Computed values

Formula & Symmetry & System & Functional & Substitution energy [eV] \\
\hline
In5GaPAs5 & P3m1 & sulfur substituting for arsenic (S_{As}) (site 2 of 5), 1 of 15 replaced & LDA & -0.5 \\